{"formula": "CH3CHNCH3/ScSi(010) (Sc/Si-terminated, axis convention c < a < b)", "xc": "rev-vdW-DF2", "remark": "the program warned about an electronic state", "minimum bond length from adsorbed-species carbon to surface scandium [Å]": 2.28, "minimum bond length from adsorbed-species nitrogen to surface scandium [Å]": 2.00, "carbon–carbon bond length in the adsorbate [Å]": 1.53, "d_C–H of the adsorbed species [Å]": 1.15, "longest carbon-nitrogen bond length in the adsorbate [Å]": 1.44}